When BaPdS2 (Cmcm) is calculated with r2SCAN+rVV10, the mean atomic volume is 25.3 Å³/atom.
We ran r2SCAN+rVV10 on Cd2SeCl2 (P-3m1) and found that its mass per unit volume is 5.20 g/cc, its energy above the lowest-energy combination of other phases is 37 meV atom⁻¹ and its atomization energy per atom is 2.71 eV per atom.
When SnO (Pca2_1) is calculated with optB86b-vdW, the ΔE_f is -1.39 eV per atom. As measured, SnO (P4/nmm) has a formation enthalpy of -68.4 kcal/mol (single crystal, 298 K).
We ran DFT (r2SCAN) on HgCuSi3As5 (P1) and found that its mean atomic volume is 21.9 Å³/atom.
We ran rev-vdW-DF2 on BeNH (P4/nmm) and found that its mass per unit volume is 1.84 g/cc and its energy above the lowest-energy combination of other phases is -4 meV atom⁻¹.
We ran r2SCAN, of the electrons alone, at long wavelengths on Na3SeF (Pm-3m) and found that its refractive index (RI) is 1.825 and its birefringence is 0.000.
We ran isotropic Eliashberg theory in PBEsol on CaLa3Sb2 (I4mm) and found that its superconducting critical temperature T_c from the isotropic Eliashberg equations is 1.8 K.
We ran r2SCAN+rVV10 on NiMgSrH4 (P2_13) and found that its minimum directional electron effective mass is 1.28 m0, its largest principal value of the conduction-band effective mass tensor is 1.28 m0, its electron effective mass for density of states calculations is 6.14 m0, its interband spacing to the next-higher band at the electron band edge is 0.00 eV, its minimum CB to CB+1 separation ΔE_min around the CBM is 0.00 eV and its splitting between the spin-up and spin-down conduction band minima is 0.00 eV.